Simulation summary

RPBE//rev-vdW-DF2 gives Al(N(CH3)2)* + H* → Al* + HN(CH3)2* on Al/Ir-terminated IrAl(110) (remark: the saddle has no imaginary mode on a rigid slab; the saddle is only one stage's, and another may be higher; DFT didn't follow the whole path) an activation barrier from the separately adsorbed reactants of 1.55 eV. LAK on r2SCAN geometries gives a Zn atom (bonded to 4 O; 3.67 Å from the defect) at an O vacancy (charge 0; the missing O was bonded to 2 In and 1 Zn; nearest metals Zn at 1.7 Å, In at 1.7 Å, In at 2.1 Å, In at 3.2 Å and In at 3.4 Å) in amorphous oxide of In and Zn in the atomic ratio 1:1 (remark: such values missed their lab check; a learned potential made the glass) a quadrupole coupling C_Q of ⁶⁷Zn of -23.4 MHz. DFT (PBEsol) gives cerium-doped wurtzite Zn0.67Mg0.33O (4.17% of the cation sites) with 4.17% compensating cation vacancies (0 GPa, Zn28Mg16Ce2O48 quasirandom supercell, single configuration, one polar domain) (remark: not checked against measurements) an elastic constant C11 of 163 GPa, an elastic constant C12 of 99 GPa, an elastic constant C13 of 87 GPa, an elastic constant C33 of 131 GPa and an elastic constant C44 of 39 GPa. r2SCAN ΔSCF on r2SCAN+rVV10 geometries gives a surface Ru atom (bonded to 9 Ru, and to C of the adsorbate; 0.1 Å above the adsorbate-free surface's top heavy atom) beside intact adsorbed hexafluoroacetylacetone (enol) on adsorbate-free Ru (0001) facet (surface concentration Γ = 0.99 nm⁻²) (remark: its lab check passed, but had no case like this) a core-level Ru 3d5/2 binding energy (from the Fermi level, calibrated to one measured line) of 279.61 eV, a core-level Ru 3d5/2 binding-energy shift (relative to the substrate's own line) of -0.38 eV, an initial-state part of the Ru 3d5/2 shift (relative to the substrate's own line) of -0.35 eV and a final-state (screening) part of the Ru 3d5/2 shift (relative to the substrate's own line) of -0.03 eV.